gaseous W(CO)2, name: dicarbonyltungsten by ωB97M-V without VV10//ωB97X-D3(BJ) (remark: not checked against measurements) → average static electronic dipole polarizability 13.7 Å^3
amorphous SiO2 film surface with an areal OH density of 4.1/nm², reaction O-H* + MoCl5 → O-MoCl4* + HCl at a full inhibitor layer of bis(dimethylamino)dimethylsilane (bound by SiMe2(NMe2)2 + H* → SiC4H12N* + C2H7N; 2.1 per nm²), less one molecule per cell,, 1.45 nm² cell, gas at 10 Pa by transition-state theory on r²SCAN+rVV10 (remark: not checked against measurements; one patch of a glass that a learned potential made; the reference layer relaxed to a lower form; the slab has a lower form; with estimated vibrations) → log10 of the site-normalised net rate (s⁻¹) at 250 °C, parallel reactions not considered -0.7, log10 of the site-normalised net rate (s⁻¹) at 400 °C, parallel reactions not considered -0.7, log10 of the site-normalised net rate (s⁻¹) at 550 °C, parallel reactions not considered -0.6
amorphous In-Ga-Zn-O (In:Ga:Zn = 4:1:1), 12 Zn atoms, defect-free, quenched sample 2 by r²SCAN with semicore states (remark: such values missed their lab check; a learned potential made the glass) → avg. ⁶⁷Zn QCC magnitude (C_Q, all sites) 31.6 MHz, average magnitude of C_Q(⁶⁷Zn) for the 6 Zn atoms bonded to 4 O 29.3 MHz, average magnitude of C_Q(⁶⁷Zn) for the 3 Zn atoms bonded to 5 O 25.9 MHz
wurtzite GaN with Mg on 6.25% of the cation sites and compensating vacancies on 2.08% of the N sites, stress-free, one quasi-random Ga45Mg3N47 cell by HSE (remark: not checked against measurements) → basal-plane static dielectric constant at fixed strain 9.19, ε∥(0) for E ∥ c at fixed strain 10.32
a single Mo adatom on one layer of pseudomorphic Nb on Mo(110) by transition-state theory on RPBE with r²SCAN+rVV10's prefactor (remark: not checked against measurements; the added element's arrangement is assumed) → jump rate per path along the easiest diffusion direction at 25 °C 8e+06 s⁻¹, jump rate per path along the easiest diffusion direction at 100 °C 9.7e+07 s⁻¹, jump rate per path along the easiest diffusion direction at 250 °C 1.7e+09 s⁻¹, jump rate per path along the easiest diffusion direction at 400 °C 8e+09 s⁻¹
amorphous In-Zn-O with In:Zn = 1:2, O atom (bonded to 2 In and 2 Zn; 2.75 Å from the defect) at an O vacancy holding one H (charge -1; as H on metal; the missing O was bonded to 4 In; nearest metals In at 1.9 Å, In at 2.2 Å, In at 2.3 Å, In at 2.7 Å and Zn at 2.9 Å) by HSE06 on r²SCAN geometries (remark: such values missed their lab check; a learned potential made the glass; it may ionize in a larger cell; metals trap two of the electrons, and in HSE06 such forms are almost never as stable as charge +1) → NQCC C_Q for ¹⁷O 1.11 MHz
β-Si3N4, carbon–hafnium complex (C_Si–Hf_Si), charge +1, C1 symmetry, local vibrational mode: the 3rd highest of 3, in a phonon gap by r²SCAN (remark: its lab check passed, but had no case like this; may lie within the host's longitudinal optical band) → harm. freq. 755 cm-1
amorphous In-Ga-O with In:Ga = 1:2, O atom (neighbours Ga at 1.83 Å (which has 4 O), In at 2.08 Å (5 O), In at 2.08 Å (4 O); 2.09 Å from the defect) at an O vacancy holding one H (charge +1; as H on metal; the missing O was bonded to 4 In; nearest metals In at 2.1 Å, In at 2.2 Å, In at 2.3 Å, Ga at 3.3 Å and In at 3.6 Å) by LAK ΔSCF on r²SCAN geometries (remark: not checked against measurements; a learned potential made the glass; without the cell's charged background, about 0.2 eV higher per unit of positive charge) → core-electron binding energy shift ΔCEBE of O 1s from the O mean in the defect-free film -0.09 eV
CHCHCH(a) → C2H2(a) + CH(a), IrAl(110), Al/Ir termination by harmonic transition-state theory on optB88-vdW//rev-vdW-DF2 (remark: the same calculation in rev-vdW-DF2 missed its lab check on barriers; a much lower path may exist) → log10 k_fwd (s⁻¹) at 200 °C -2.3, log10 k_fwd (s⁻¹) at 300 °C 0.4, log10 k_fwd (s⁻¹) at 400 °C 2.2, log10 of the backward rate constant in site⁻¹ s⁻¹ at 300 °C and unit coverages 2.7
Rh (#225), freestanding 1.1 nm (111) film, 5 atomic layers, with 8 F atoms/nm² adsorbed in an ordered layer on the top face, 300 K, current along [10-1] by r²SCAN (remark: not checked against measurements) → Sharvin conductance per unit width 21.2 G₀/nm, area-specific ballistic conductance G_bal/A 1.49 ×10¹⁵ S/m², ballistic conductance per unit area normalised by its bulk value 0.646, fraction of bulk conductivity at the same constant scattering time 0.461
monoclinic (P21/c) HfO2 with Te on 3.12% of the cation sites, stress-free, one quasi-random Hf31TeO64 cell by DFT-LDA (remark: not checked against measurements) → energy difference from the polar Pca2_1 phase, E − E(Pca2_1) -50.4 meV per formula unit
reaction W((CH3)3CN)2(N(CH3)2)2(g) → W(s) + 3/2 CH3C(CH2)CH3(g) + 2 CH3NCH2(g) + 2 HCN(g) + 3 H2(g) by optB88-vdW//rev-vdW-DF2 (remark: this method missed its lab check, putting depositions too far uphill) → ΔE_elec of reaction 7.51 eV, free energy of reaction, ΔGr, at 200 °C and a partial pressure of 1 bar for each gas 1.16 eV, free energy of reaction, ΔGr, at 300 °C and a partial pressure of 1 bar for each gas 0.06 eV, free energy of reaction, ΔGr, at 400 °C and a partial pressure of 1 bar for each gas -1.06 eV
the reaction Al(CH3)(Cp)* → Al(CH3)* + (Cp)* on Al/Rh-terminated RhAl(110) by RPBE//rev-vdW-DF2 (remark: this method puts whole depositions too far uphill) → reaction energy with each species adsorbed separately -0.17 eV
gaseous ZnMe(tBu), name: (tert-butyl)(methyl)zinc by binary-encounter-Bethe (BEB) theory on Hartree-Fock orbitals with an ωB97M-V threshold (remark: not checked against measurements) → total electron ionization cross section at 10 eV 0.322 Å², total electron ionization cross section at 12 eV 0.788 Å², total electron ionization cross section at 15 eV 2.26 Å², total electron ionization cross section at 20 eV 5.94 Å², total electron ionization cross section at 30 eV 11.3 Å², total electron ionization cross section at 50 eV 15.8 Å²
cyclo[C(CHCH2)CHCHCHCH]* + * → cyclo[C(CHCH)CHCHCHCH]* + H* over Ir(111) by r²SCAN+rVV10//rev-vdW-DF2 (remark: not checked against measurements) → reaction energy with each species adsorbed separately -0.05 eV
Si (Fd-3m), Sb on Si's site at the Lomer edge dislocation, Burgers vector 1/2⟨110⟩, line along ⟨110⟩, glide plane (001), core structure: 5/7 ring, one defect per 15.4 Å of line by HSE06 on r²SCAN geometries (remark: not checked against measurements; the crystal between the cell's cores is strongly sheared) → most stable charge state at the dislocation core with the Fermi level at mid-gap 1 e, most stable charge state in the bulk with the Fermi level at mid-gap 1 e, charge transition level ε(+1/0) at the dislocation core, relative to the bulk VBM 0.83 eV
C_Si in Ti5Si3(0001) (top surface layer, Si/Ti-terminated) by r²SCAN+rVV10 on rescaled rev-vdW-DF2 geometries (remark: the same calculation in rev-vdW-DF2 missed its lab check on pure metals; the slab may have a lower magnetic state) → reaction energy for C substitution on the Si site, consuming CH4(g) and producing 2 H2(g) and Si(s) 1.85 eV, energy of the impurity at this site relative to the same kind of site 5.1 Å deep (negative means more stable here) -1.34 eV
free-standing HfO2 slab (parent phase: monoclinic P21/c, orientation: (100), cation layers: 6), with 1 NH3 taken up on each face per 27 Å² cell by r²SCAN+rVV10 (remark: not checked against measurements) → γ_surf (mean of both faces, relative to the crystal and free NH3 at 0 K) 1.15 J/m², E − E_ref (ref.: bulk monoclinic P21/c with isolated NH3 at 0 K) 325.3 meV per cation, energy of adsorption on the initially bare film, per NH3 (negative when energetically favoured) -1.787 eV
gaseous SiH2F2, name: difluorosilane by B2GP-PLYP-D3(BJ)//ωB97X-D3(BJ) → vertical ionization potential 12.90 eV, adiabatic ionization energy (AIE) 11.98 eV
GaInZnO4 (#160), cobalt at the indium position (Co_In), ordered model, neutral, 1e20 defects/cm³, 300 K, relaxation-time approximation by HSE06 (partly with r²SCAN force constants) + T-matrix and Boltzmann transport (remark: the same calculation in r2SCAN missed its lab check; the real, disordered material conducts heat much less well) → ν at 50% cumulative κL 1.7 THz, phonon MFP Λ at κ_cum/κL = 50% 180 nm
gas-phase dissociation SiF4(NHMe2) → SiF4 + HNMe2 by PBE0-D3(BJ)//ωB97X-D3(BJ) (remark: not checked against measurements) → BDE(0 K) 0.53 eV
subsurface interstitial S under the Ru(0001) surface, 1.7 S atoms/nm², most stable site 2.15 to 4.3 Å deep by rev-vdW-DF2 (remark: metastable, as a structure with a displaced host atom lies lower) → maximum host-atom displacement 0.33 angstrom, host deformation energy 3.23 eV
transition state of the gas-phase ligand exchange Ir(acac)(CO)2 + SiH3N(CH3)2 → Ir(N(CH3)2)(CO)2 + SiH3OC(CH3)(CHC(CH3)(O)), singlet path, step 1 of 2; acac: acetylacetonate by ωB97X-D3(BJ) → absolute value of the imaginary frequency 101 cm-1, Hirshfeld charge of the first reactant fragment 0.02 e
PbS(g) + e⁻ → Pb(g) + S⁻(g) by PBE0-D3(BJ)//ωB97X-D3(BJ) (remark: not checked against measurements; an atom's spin-orbit lowering may be too small) → minimum energy thermochemically required for the reaction at 0 K 1.73 eV